## SnO2:Ta (P42/mnm, 6.25% of the Sn sublattice, [Ta] = 1.7×10²¹ cm⁻³), without spin-orbit coupling, periodic arrangement of neutral dopant atoms, undoped bulk r2SCAN cell dimensions
r2SCAN results
remark: not checked against measurements; one dopant per cell can't show mixed charge states
n/N_D: 1

## Se-doped InAs (F-43m, 2.8×10²⁰ cm⁻³, 1.56% of As sites substituted), periodically repeated neutral impurity, at the pure host's r2SCAN+rVV10 lattice constants, SOC not included
LAK on r²SCAN geometries results
remark: not checked against measurements
n/N_D: 1

## monoclinic β polymorph of Ga2O3 (C2/m) with O-site F doping (site fraction 5.56%, dopant density 3.2×10²¹/cm³), neutral dopant in a periodic supercell, site coordinated by 3 Ga (1 tetrahedral), undoped r2SCAN lattice parameters, C_s site symmetry, without SOC
HSE06 on r²SCAN geometries results
remark: not checked against measurements; another form is close in energy, and other methods may prefer it
n/N_D: 1

## Si3Ge (P-4m2) with P on 2.08% of the Si sites (7.5×10²⁰ cm⁻³), ordered alloy, periodic array of neutral dopants, site beside 4 Si, at the undoped r2SCAN lattice, site symmetry -42m, no spin-orbit coupling
r2SCAN results
remark: not checked against measurements; another form is close in energy, and other methods may prefer it
n/N_D: 1

## Te-doped GaAs (F-43m, 8.1×10²⁰ cm⁻³, 3.7% of As sites substituted), without spin-orbit coupling, periodic arrangement of neutral dopant atoms, undoped bulk r2SCAN cell dimensions
LAK on r²SCAN geometries results
remark: not checked against measurements
n/N_D: 1

## rhombohedral InGaZnO4 (R3m) with H substituting for 2.78% of the O (1.4×10²¹ dopants per cm³), crystal with Ga and Zn in separate layers, periodic array of neutral dopants, site beside 1 Ga and 3 Zn, at the undoped r2SCAN lattice, site symmetry m, no spin-orbit coupling
HSE06 on r²SCAN geometries results
remark: not checked against measurements
n/N_D: 1
calculated band gap of the pristine host: 2.995 eV

## In2O3 (space group Ia-3) with 6.25% of the In atoms replaced by Sn (1.9×10²¹ cm⁻³), periodic supercell, dopant charge state q = 0, site next to 6 O, undoped r2SCAN cell parameters, site point group -3, SOC not included
LAK on r²SCAN geometries results
remark: not checked against measurements; another form is close in energy, and other methods may prefer it
n/N_D: 1

## InGaZnO4 (R3m) with Sn on 11.1% of the In sites (1.4×10²¹ cm⁻³), crystal with Ga and Zn in separate layers, periodic array of neutral dopants, at the undoped r2SCAN lattice, no spin-orbit coupling
LAK on r²SCAN geometries results
remark: not checked against measurements
n/N_D: 1

## SnO2 (P42/mnm) with H on 2.08% of the O sites (1.1×10²¹ cm⁻³), periodic array of neutral dopants, at the undoped r2SCAN lattice, no spin-orbit coupling
HSE06 on r²SCAN geometries results
remark: not checked against measurements
n/N_D: 1
calculated band gap of the pristine host: 2.828 eV

## heavily doped Ge (Fd-3m) with Bi substituting for 1.85% of the host atoms (8.1×10²⁰ cm⁻³), periodic dopants in charge state q = 0, undoped lattice parameters from r2SCAN, w/o SOC, CB edge taken as E_c(L)
LAK on r²SCAN geometries results
remark: not checked against measurements
n/N_D: 1

## SnO2:P (P42/mnm, 4.17% of the Sn sublattice, [P] = 1.1×10²¹ cm⁻³), without spin-orbit coupling, periodic arrangement of neutral dopant atoms, undoped bulk r2SCAN cell dimensions
HSE06 on r²SCAN geometries results
remark: not checked against measurements
n/N_D: 1
calculated band gap of the pristine host: 2.828 eV

## ZnO (P63mc) at a doping level of 1.2×10²¹ cm⁻³ (2.78% substitution of Zn by Sc), without spin-orbit coupling, periodic arrangement of neutral dopant atoms, undoped bulk r2SCAN cell dimensions
TASK on r²SCAN geometries results
remark: not checked against measurements
n/N_D: 1

## GaN (P63mc) at a doping level of 1.2×10²¹ cm⁻³ (2.78% substitution of N by S), without spin-orbit coupling, periodic arrangement of neutral dopant atoms, undoped bulk r2SCAN cell dimensions
LAK on r²SCAN geometries results
remark: not checked against measurements
n/N_D: 1

## heavily germanium-doped InAs (F-43m, 1.1×10²¹ dopant atoms/cm³ on 6.25% of the indium sites), periodically repeated neutral impurity, at the pure host's r2SCAN+rVV10 lattice constants, SOC not included
HSE06 on r²SCAN geometries results
remark: not checked against measurements
n/N_D: 1
calculated band gap of the pristine host: 0.382 eV

## F-substituted beta-Ga2O3 (C2/m, O-site fraction 1.11%, dopant concentration 6.3×10²⁰ cm⁻³), neutral dopant in a periodic supercell, site coordinated by 3 Ga (1 tetrahedral), undoped r2SCAN lattice parameters, C_s site symmetry, without SOC
TASK on r²SCAN geometries results
remark: not checked against measurements; another form is close in energy, and other methods may prefer it
n/N_D: 1

## heavily doped Si (Fd-3m) with Bi substituting for 1.56% of the host atoms (7.7×10²⁰ cm⁻³), without spin-orbit coupling, periodic arrangement of neutral dopant atoms, undoped bulk r2SCAN cell dimensions
LAK on r²SCAN geometries results
remark: not checked against measurements
n/N_D: 1

## N-doped 4H-SiC (P6₃mc, 1.0×10²¹ cm⁻³, 2.08% of C sites substituted), neutral dopant in a periodic supercell, quasi-cubic site with 4 Si neighbors, undoped r2SCAN lattice parameters, 3m site symmetry, without SOC
LAK on r²SCAN geometries results
remark: not checked against measurements; another form is close in energy, and other methods may prefer it
n/N_D: 1

## rhombohedral (R3m) InGaZnO4 in which 6.25% of the Ga is replaced by Zr ([Zr] = 7.7×10²⁰ cm⁻³), Ga/Zn layer-ordered crystal, periodic neutral dopants, pristine r2SCAN cell, no SOC
LAK on r²SCAN geometries results
remark: not checked against measurements
n/N_D: 1

## S-doped GaAs (F-43m, 6.9×10²⁰ cm⁻³, 3.12% of As sites substituted), without spin-orbit coupling, periodic arrangement of neutral dopant atoms, undoped bulk r2SCAN cell dimensions
r2SCAN results
remark: not checked against measurements
n/N_D: 1

## Ia-3 phase of In2O3 with tin incorporated at 1.56% of its indium sites (4.8×10²⁰ dopants per cm³), periodic supercell, dopant charge state q = 0, site next to 6 O, undoped r2SCAN cell parameters, site point group -3, SOC not included
LAK on r²SCAN geometries results
remark: not checked against measurements; another form is close in energy, and other methods may prefer it
n/N_D: 1

## InGaZnO4 (R3m) with Ge on 6.25% of the Ga sites (7.7×10²⁰ cm⁻³), crystal with Ga and Zn in separate layers, periodic array of neutral dopants, at the undoped r2SCAN lattice, no spin-orbit coupling
TASK on r²SCAN geometries results
remark: not checked against measurements
n/N_D: 1

## ZnO (P63mc) with Mo on 2.78% of the Zn sites (1.2×10²¹ cm⁻³), periodic array of neutral dopants, at the undoped r2SCAN lattice, site symmetry 3m, no spin-orbit coupling
r2SCAN results
remark: not checked against measurements; one dopant per cell can't show mixed charge states
n/N_D: 2

## InAs (F-43m) with Te on 6.25% of the As sites (1.1×10²¹ cm⁻³), periodic array of neutral dopants, at the undoped r2SCAN+rVV10 lattice, no spin-orbit coupling
TASK on r²SCAN geometries results
remark: not checked against measurements
n/N_D: 1

## ZnO (P63mc) with Nb on 6.25% of the Zn sites (2.6×10²¹ cm⁻³), periodic array of neutral dopants, at the undoped r2SCAN lattice, no spin-orbit coupling
HSE06 on r²SCAN geometries results
remark: not checked against measurements; one dopant per cell can't show mixed charge states
n/N_D: 1

## Ia-3 phase of In2O3 with zirconium incorporated at 3.12% of its indium sites (9.5×10²⁰ dopants per cm³), periodic supercell, dopant charge state q = 0, site next to 6 O, undoped r2SCAN cell parameters, site point group 2, SOC not included
TASK on r²SCAN geometries results
remark: not checked against measurements; another form is close in energy, and other methods may prefer it
n/N_D: 1

## Si3Ge (P-4m2) with As on 2.08% of the Ge sites (2.5×10²⁰ cm⁻³), ordered alloy, periodic array of neutral dopants, at the undoped r2SCAN lattice, no spin-orbit coupling
LAK on r²SCAN geometries results
remark: not checked against measurements
n/N_D: 1

## ZnO (P63mc) at a doping level of 2.6×10²¹ cm⁻³ (6.25% substitution of Zn by B), without spin-orbit coupling, periodic arrangement of neutral dopant atoms, undoped bulk r2SCAN cell dimensions
HSE06 on r²SCAN geometries results
remark: not checked against measurements
n/N_D: 1
calculated band gap of the pristine host: 2.514 eV

## Te-substituted 3C-SiC (F-43m) at a doping level of 1.5×10²¹ atoms/cm³ (3.12% of C lattice positions), without spin-orbit coupling, periodic arrangement of neutral dopant atoms, undoped bulk r2SCAN cell dimensions
r2SCAN results
remark: not checked against measurements
n/N_D: 2

## 4H-SiC (P63mc) with P on 6.25% of the Si sites (3.0×10²¹ cm⁻³), periodic array of neutral dopants, site beside 4 C (quasi-cubic), at the undoped r2SCAN lattice, site symmetry 3m, no spin-orbit coupling
HSE06 on r²SCAN geometries results
remark: not checked against measurements; another form is close in energy, and other methods may prefer it
n/N_D: 1

## 3C-SiC (space group F-43m) with 0.926% of the C atoms replaced by As (4.5×10²⁰ cm⁻³), without spin-orbit coupling, periodic arrangement of neutral dopant atoms, undoped bulk r2SCAN cell dimensions
LAK on r²SCAN geometries results
remark: not checked against measurements
n/N_D: 1

## ZnO (P63mc) at a doping level of 1.2×10²¹ cm⁻³ (2.78% substitution of Zn by In), without spin-orbit coupling, periodic arrangement of neutral dopant atoms, undoped bulk r2SCAN cell dimensions
r2SCAN results
remark: not checked against measurements
n/N_D: 1

## As-doped 4H-SiC (P6₃mc, 1.0×10²¹ cm⁻³, 2.08% of C sites substituted), ordered array of neutral impurities on hexagonal (h) sites, 4 nearest-neighbor Si, pure host's r2SCAN lattice, local symmetry 3m, spin-orbit coupling neglected
r2SCAN results
remark: not checked against measurements; another form is close in energy, and other methods may prefer it
n/N_D: 1